Computed values

Formula  Symmetry  Case  Functional  Remark  Surface energy [J/m2]
(100)-oriented SrCsAsSe4 surface  #19  -  r2SCAN+rVV10  -  0.26
InSnGeAs  R3m  (11-23) surface  r2SCAN+rVV10  -  0.86
Ru2B (ruthenium boride)  #136  (111) face  r2SCAN meta-GGA  -  1.76
CaRhIr intermetallic  #91  (210) face  r2SCAN meta-GGA  -  1.77
Co2Fe4TeSe5  P-6m2  (10-12) surface  r2SCAN meta-GGA  -  0.34
(010)-oriented bismuth ferrite surface  #33  -  r2SCAN+U  -  0.95
CaPd4As2 (calcium palladium arsenide)  #136  (201) face  r2SCAN meta-GGA  -  1.08
Cs2LiBiO3 (cesium lithium bismuth oxide)  #198  (100) face  r2SCAN meta-GGA  -  0.33
(30-31)-oriented Os3Sc3Ge2Si surface  #189  -  r2SCAN meta-GGA  -  2.31
LiMgScTeSe2  R3m  (0001) surface  r2SCAN meta-GGA  may be polar  0.98
(01-12)-oriented delafossite cuprous ferrite surface  -  -  r2SCAN+rVV10  -  0.87
(11-6)-oriented Sn2PbGeTe4 surface  #8  -  r2SCAN+rVV10  -  0.35